Calculated properties

[DD-r²SCANH] Mg4SSe2Te [Aem2]: median energy of the optical transitions = 7.644 eV
[vdW-DF3-opt2] C8H12O4 [P-1]: calculated smallest direct gap = 3.222 eV
[GW (G0W0 from r²SCAN)] BaPbHgO2I2 [Cm]: calculated smallest direct gap = 3.902 eV
[optPBE-vdW] ordered In0.5Ga0.5Se [P4/mmm]: elastic Debye temperature = 197.0 K